{"formula": "monoclinic Al₇BN₈ (023) surface", "sg": "Cm", "xc": "r²SCAN+rVV10", "γ_surf [J m⁻²]": 2.42}
{"formula": "tetragonal NbCuAg", "sg": "P4/nmm", "xc": "r2SCAN meta-GGA", "mean atomic volume [Å3/atom]": 15.6}
{"formula": "trigonal Mg₃Al₄As₆S₈Cl₂", "sg": "P3̄m1", "xc": "HSE06 hybrid DFT", "computed electronic band gap [eV]": 2.18}
{"formula": "orthorhombic Ta₂VN₅", "sg": "Cmcm", "xc": "r2SCAN meta-GGA", "B0 [GPa]": 219}
{"formula": "monoclinic Gd₃NTe₃ (111̄) surface", "sg": "P2₁/c", "xc": "r²SCAN+rVV10", "γ_surf [J m⁻²]": 0.72}
{"formula": "monoclinic CsTb₅S₈", "sg": "C2/m", "xc": "the study of doping limits (r²SCAN+rVV10, against HSE06's band edges)", "n-type doping limit (E_CBM − EF) [eV]": -0.55, "p-type pinning level E_pin − E_VBM [eV]": 0.50, "lower of the two doping limits, each measured into the gap from its band edge [eV]": -0.55}
{"formula": "Zn3Ga6SnGe2As3P9", "sg": "Cm", "xc": "GGA-PBEsol", "shallow-donor binding energy in the hydrogenic effective-mass approximation [meV]": 15.3, "effective donor Bohr radius aD [Å]": 33.0, "static relative permittivity εr screening a point charge": 14.2}
{"formula": "orthorhombic LiTl₃Ag₂Mg₂Hg₂S₁₀", "sg": "C222", "case": "V_Ag⁰ center", "xc": "r2SCAN meta-GGA", "vacancy-induced change in total magnetic moment [μ_B]": 0.00}
{"formula": "orthorhombic Hg₄SeS₃ (110) surface", "sg": "Pmn2₁", "xc": "r²SCAN+rVV10", "γ_surf [J m⁻²]": 0.27}
{"formula": "CsTlTe", "sg": "P21/m", "xc": "r2SCAN meta-GGA", "shear modulus [GPa]": 4, "elastic modulus (E) [GPa]": 11}
{"formula": "Pt2B", "sg": "P63/mmc", "xc": "r2SCAN meta-GGA", "enthalpy of formation [eV per atom]": -0.22}
{"formula": "tetragonal RbGaF₃", "sg": "P4/nmm", "xc": "r2SCAN meta-GGA", "computed electronic band gap [eV]": 4.27}
{"formula": "RbGd2H2S2", "sg": "R-3m", "xc": "r2SCAN meta-GGA", "remark": "the magnetic order is undecided", "largest atom-resolved magnetic moment [μ_B]": 6.92, "saturation magnetization [T]": 1.17, "absolute spin polarisation at the Fermi level [%]": 82, "energy advantage of parallel spin alignment over the best alternative arrangement [meV per magnetic atom]": 0.0}
{"formula": "tetragonal CdZnTe₂", "sg": "P4̄m2", "xc": "G0W0 with spin-orbit coupling", "computed electronic band gap [eV]": 1.80}
{"formula": "phe-beryllium phosphorus nitride", "case": "Si_P center", "xc": "r²SCAN+rVV10, against HSE06's band edges", "depth of the impurity acceptor level above the top of the valence band [eV]": 1.00, "trap depth of the deepest defect level, relative to the nearest band edge [eV]": 1.00}
{"formula": "hexagonal ScTaN (0001) surface", "sg": "P6₃mc", "xc": "RPBE", "DFT (RPBE) adsorption energy for O* [eV]": -3.25}
{"formula": "tetragonal LiNi₈Ga₃O₁₆", "sg": "P4̄m2", "xc": "r2SCAN meta-GGA", "enthalpy of formation [eV per atom]": -1.43}
{"formula": "trigonal Sr₄Cd₂As₂Se₃", "sg": "P3̄m1", "xc": "HSE06 hybrid DFT", "computed smallest direct band-gap energy Eg,dir [eV]": 1.40}
{"formula": "hexagonal Sb2Te", "sg": "P-3m1", "xc": "r²SCAN+D4", "average surface energy γ_avg of the Wulff particle [J m⁻²]": 0.30, "Wulff area ratio A_{hkl}/A_total for the dominant form [%]": 50, "equilibrium morphology flatness": 2.33, "equilibrium crystal shape (ECS) elongation": 1, "equilibrium morphology sphericity": 0.79, "formation energy E_f of 5 nm NPs [eV per atom]": 0.027}
{"formula": "Ni3CoTe8", "sg": "R-3m", "xc": "r2SCAN meta-GGA", "shear modulus [GPa]": 18, "elastic modulus (E) [GPa]": 47}
{"formula": "HfInB", "sg": "C2/m", "case": "no spin", "xc": "r2SCAN meta-GGA", "mean atomic volume [Å3/atom]": 16.2}
{"formula": "monoclinic Na₄TiTeSe₃ (101) surface", "sg": "P2₁", "xc": "r²SCAN+rVV10", "γ_surf [J m⁻²]": 0.32}
{"formula": "tetragonal cadmium indium selenide", "sg": "P4̄2m", "case": "start: r²SCAN", "xc": "G0W0@r²SCAN", "lowest direct r2SCAN+G0W0 bandgap [eV]": 2.09, "G₀W₀/r²SCAN gap difference Eg(direct) − Eg(fundamental) [eV]": 0.00, "experiment": "smallest direct gap = 1.72 eV (pseudocubic, 300 K, optical)"}
{"formula": "cubic TaNi₁₂Si₃", "sg": "Im3̄m", "xc": "r2SCAN meta-GGA", "computed electronic band gap [eV]": 0.00}